First-principles data

C2La2Pb3SiW4 in I4mm by PBEsol → B_0 124 GPa
Ga2AlP2Sb in Cm by PBEsol → B_0 72 GPa
K2ZnSiTe4 in I-42m by PET-OMat-S+D3(BJ) (machine-learned potential) → B_0 21 GPa
In2SbSe in P4/mmm by HISS → B_0 62 GPa
BGa3N2P2 in P-4m2 by MACE-MPA-0 (machine-learned potential) → B_0 93 GPa
MgNbPd6 in P4/mmm by PBEsol → B_0 181 GPa
Ge3N8Zr3 in R-3m by PBEsol → B_0 206 GPa
BeMg3N6P2 in P1 by r²SCAN → B_0 179 GPa
Sc2Zn3Zr in P4/mmm by MACE-MPA-0 (machine-learned potential) → B_0 73 GPa
BrIS2Y2 in Pmm2 by rVV10 → B_0 25 GPa
Al2AsInP2 in P3m1 by PBEsol → B_0 75 GPa
Cs2NaRhCl6 in Fm-3m by PBEsol → B_0 24 GPa